Calculated properties

- pristine (001) facet of m-HfO2, surface Hf atom (bonded to 4 O and 2 H, and to Si of the adsorbate; 0.8 Å below the adsorbate-free surface's top heavy atom) beside intact adsorbed Si2H6, surface coverage 0.95 nm⁻²: r2SCAN on r2SCAN+rVV10 geometries (remark: the surface is metastable, as it has a lower form; at best metastable, as a reacted form is lower; a bond of the surface opens) Hf Bader charge (ground state) 2.45 e, Q_Bader of Hf (final state, incl. core-hole charge) 2.53 e